Computed values

Crystal  Symmetry  Case  Theory  Remark  Result
free-standing (110) slab of tetragonal (P42/nmc) Hf₀.₅Zr₀.₅O₂ with 6 cation layers  -  (hkl) in the 3.6 × 3.6 × 5.2 Å cell setting, Hf/Zr ordered in alternate planes, in-plane εxx = εyy = -1.5%, no adsorbates  r²SCAN+rVV10  not checked against measurements; it may have no barrier to the lower form; only metastable  interlayer spacing between cation layers 1 and 2 (numbered from the surface, averaged over both faces) 2.616 angstrom; interlayer spacing between cation layers 2 and 3 (numbered from the surface, averaged over both faces) 2.572 angstrom; interlayer spacing between cation layers 3 and 4 (numbered from the surface, averaged over both faces) 2.561 angstrom
bare Ru(0001) slab  -  tricarbonyl(2,3-dimethylbutadiene)ruthenium adsorbed on a full inhibitor layer of ethanol (bound by EtOH → C2H5O* + ½ H2; 5.7 per nm²), less one molecule per cell,, 1.57 nm² surface unit cell, gas-phase pressure of 10 Pa  transition-state theory on rev-vdW-DF2//r²SCAN+rVV10  not checked against measurements; it binds more strongly between the inhibitors; with estimated vibrations  log₁₀ of the equilibrium fractional surface coverage of the undissociated molecule at 250 °C, reactions excluded -12.2
zinc-blende Si₀.₅Ge₀.₅  -  W in an interstitial position (Wᵢ), ordered alloy, total magnetic moment 1 μB for q = +1 and 0 μB for q = 0  r²SCAN  from an extrapolated curve; such values missed their lab check  Franck–Condon energy EFC in final charge state +1, from the ground-state geometry of initial charge state 0 0.07 eV; Huang-Rhys parameter for charge state +1, from the relaxed geometry of charge state 0 4.4
a-SiO₂ with an OH site density of 4.1 sites/nm²  -  reaction O-[C3H9Si]* + Ru(EtCp)2 → O-Ru(EtCp)* + [C3H9Si]EtCp (Ru(EtCp)2 = bis(ethylcyclopentadienyl)ruthenium) at a full inhibitor layer of (diethylamino)trimethylsilane (bound by SiMe3(NEt2) + H* → SiC3H9* + C4H11N; 2.8 per nm²), 1.45 nm² surface unit cell, gas-phase pressure of 10 Pa  transition-state theory on r²SCAN+rVV10  not checked against measurements; a structure isn't fully relaxed; from a constrained structure, not a true saddle; one patch of a glass that a learned potential made; the slab has a lower form; with estimated vibrations  Arrhenius activation energy Ea with the adsorbed state as initial state, T = 250 °C 2.87 eV; log10 of the prefactor of the reaction from the adsorbed state in s⁻¹ at 250 °C 11.1; decadic logarithm of the rate coefficient in s⁻¹ for reaction out of the adsorbed state at 250 °C -16.6; log10 of the fraction of impinging molecules that react at 250 °C -30.0
adatom of H on the Se face on free-standing monolayer MoSSe (Janus 2H)  -  -  rev-vdW-DF2  the same atoms are lower as another defect; such values missed their lab check  (+1/0) charge transition level above the VBM 0.64 eV; donor ionization energy (+1/0) 0.97 eV; absolute (+1/0) transition level (vacuum level = 0) -5.22 eV; acceptor ionization energy (0/-1) 1.34 eV; (0/-1) charge transition level below the CBM 0.27 eV; absolute (0/-1) transition level (vacuum level = 0) -4.52 eV
gaseous Pt(acac)⁻  -  triplet, anion of: (acetylacetonato)platinum  PBE0-D3(BJ)//ωB97X-D3(BJ)  the singlet is spin-contaminated, so the true gap may differ much  triplet-to-singlet electronic energy change 0.21 eV
F atom elimination from CF₃CHO upon gas-phase electron capture to leave the CF₂CHO⁻ anion  -  parent molecule: trifluoroacetaldehyde  CCSD(T)//ωB97X-D3(BJ)  not checked against measurements  thermodynamic threshold (T = 0 K) 3.16 eV
asymmetric 78° (1 -2 4)/(-1 0 1) bicrystal boundary in TiSi (FeB prototype)  -  -  PBEsol + Landauer transport  the same calculation in r2SCAN missed its lab check on pure metals' clean boundaries; a lower structure may exist  RA product 6.45 fΩ m²; mean electron reflectance with the (1 -2 4) grain as the incident side 62.1 %; mean electron reflectance with the (-1 0 1) grain as the incident side 61.7 %; ballistic Landauer conductance per unit area 0.09593 ×10¹⁵ S/m²
Si₄₄N₆₂H₂₆ supercell representing amorphous SiN:H with 20 at% H  -  reaction Si-H + H2O → Si-OH + H2 of one molecule with one Si-H bond, single 1.48 Å bond chosen as typical, d(Si–H) = 1.48 Å and d(Si–N) = 1.74, 1.75, 1.78 Å at the attacked Si, leaving H coordinated to 1 Si  r²SCAN+rVV10  barely checked against measurements; the glass is a bond-switching model; probably about 0.2 eV too low, to judge by coupled cluster on molecules  TS energy (relative to the isolated molecule and bare glass) 1.45 eV; Ea (from the molecule's lowest state next to the bond) 2.16 eV
tetragonal (P42/nmc) ZrO2 with N on 3.12% of the anion sites and F on 3.12% of the anion sites  -  Zr₃₂O₆₀N₂F₂ supercell, zero stress  GGA-PBEsol  the same calculation in r2SCAN+rVV10 missed its lab check  mean static k value at fixed strain 59.9; lowest principal low-frequency permittivity at constant strain, electronic plus ionic 20.7; middle principal static relative permittivity at fixed strain 68.4; largest principal low-frequency dielectric constant, clamped (fixed strain) 90.7
amorphous InGaZnO₄ with a low mass density of 4.75 g cm⁻³  -  O atom (neighbours Ga at 1.81 Å (which has 4 O), Zn at 1.89 Å (4 O), Zn at 1.93 Å (4 O)), defect-free, melt-quenched sample 8  LAK ΔSCF on r²SCAN geometries  not checked against measurements; a learned potential made the glass  O 1s XPS binding energy shift vs. the mean over O atoms in the defect-free film -0.46 eV
isolated neutral Cd–W atom pair  -  lowest electronic state obtained, classical binary collision, repulsive part of the potential only, energy in the centre-of-mass frame  scalar-relativistic LDA  not checked against measurements  MTCS at 100 eV 5.31 Å²; MTCS at 300 eV 3.44 Å²; MTCS at 1000 eV 2.01 Å²; MTCS at 3000 eV 1.14 Å²
the gas-phase dissociative electron attachment e⁻ + Si(OEt)2 → Si(OEt)⁻ + OEt  -  -  B2GP-PLYP-D3(BJ)//ωB97X-D3(BJ)  not checked against measurements; a structure keeps a stray imaginary mode  thermodynamic threshold (T = 0 K) 4.38 eV
monoclinic HfO₂  P2₁/c  Sr substitutional on Hf (Sr_Hf), N↑ − N↓ equivalent to 2 μB at q = +2 and 1 μB at q = +1, higher-lying local minimum at q = +1  HISS  the host also self-traps holes; such values missed their lab check  vertical photoionization energy for hole emission from charge state +2 2.44 eV
alpha-Al₂O₃  R-3c  N substitutional on O (N_O)  r²SCAN  the spin is unsure  N_unpaired (q = +5) 0.0; N_unpaired (q = +4) 1; N_unpaired (q = +3) 0.0; N_unpaired (q = +1) 2; N_unpaired (q = 0) 1; N_unpaired (q = -1) 0.0
adsorbed BN on Si-terminated TaSi₂(10-12)  -  -  r²SCAN+rVV10//rev-vdW-DF2  the same calculation in rev-vdW-DF2 missed its lab check  formation energy (gas-phase references: BH₃, NH₃, H₂) -1.27 eV
gas-phase dissociative ionization e⁻ + GaMe2(CH2Ph) → GaMe(CH2Ph) + CH3⁺ + 2 e⁻  -  -  ωB97M-V//ωB97X-D3(BJ)  not checked against measurements  thermodynamic threshold (T = 0 K) 12.93 eV
bixbyite In₂O₃  Ia-3  N in an interstitial position (Nᵢ), charge +2, C1 symmetry, atom: the defect's N, with 2 O and 1 In as neighbours  r²SCAN  -  maximum eigenvalue of the atom's 3×3 on-site Hessian block (all other atoms frozen) 46.2 eV/Å²; intermediate principal value of the onsite force-constant tensor Φii (all other atoms clamped) 31.1 eV/Å²; on-site force constant along the softest direction (all other atoms fixed) 2.74 eV/Å²
H-covered 4H-SiC(000-1) with bilayer steps, apart from the reacting sites  -  reaction SiH2Cl* + H* → SiH2* + HCl(g) (elimination from an adsorbed fragment; the group's Cl leaves with the other site's H, and its Si atom bonds to that site) at two neighbouring atoms of a step's edge (Si-SiH2Cl and Si-H), A = 2.62 nm² per surface cell  transition-state theory on rev-vdW-DF2//r²SCAN+rVV10  not checked against measurements  log10 of the rate coefficient for crossing the barrier, in s⁻¹, at 1100 °C 4.9; log10 of the rate coefficient for crossing the barrier, in s⁻¹, at 1350 °C 6.3; log10 of the rate coefficient for crossing the barrier, in s⁻¹, at 1600 °C 7.2
hydrogen interstitial (H_i) in amorphous In-Zn oxide with In:Zn = 1:2  -  averaged over samples  HISS  a learned potential made the glass; not checked against measurements; some of its traps are shallow in r2SCAN, and may ionise in a larger cell  (+1/-1) charge transition level below the conduction band minimum, between the most stable site of each charge state -0.47 eV
gaseous SiF3(NiPr2)  -  name: (diisopropylamino)trifluorosilane  ωB97M-V without VV10//ωB97X-D3(BJ)  -  electric dipole moment 3.24 D
MoO* + * → Mo* + O* on Si-terminated Mo₃Si(110), with * a surface site  -  -  harmonic transition-state theory on r²SCAN+rVV10//rev-vdW-DF2  the same calculation in rev-vdW-DF2 missed its lab check on barriers; the saddle has no imaginary mode on a rigid slab  log10(k1/s⁻¹), forward step, T = 200 °C 2.8; log10(k1/s⁻¹), forward step, T = 300 °C 4.5; log10(k1/s⁻¹), forward step, T = 400 °C 5.8; log10(k_rev/s⁻¹) at 300 °C, per site at unit coverages 10.2
the aqueous cleavage of the Ge-O bond of Ge(OH)3-OSiH3 (a cluster model of SiGe's oxide) by two HF  -  3 further explicit waters, etchant at 1 mol/L, its parts already together, an alternative to the lowest path found, associative path  PBE0-D3(BJ)/SMD//B3LYP-D4  this method missed its lab check  Gibbs free energy barrier at 25 °C (largest rise from the reactants or any preceding minimum) 43.2 kJ mol⁻¹
Si-O bond breaking by HF₂⁻ (aqueous, SiO_xN_y cluster model Si(NH₂)₂(OH)-OSiH₃)  -  microsolvated by 3 extra waters, 1 mol/L etchant, associative route  ωB97M-V/SMD//B3LYP-D4  this method missed its lab check  G(INT3, adduct) − G(separated reactants) at 25 °C -40.3 kJ mol⁻¹; free energy of the Si–O bond-breaking transition state TS4 relative to the isolated reactants at 25 °C 31.9 kJ mol⁻¹; ΔG of the product complex vs. separated reactants (25 °C) -24.5 kJ mol⁻¹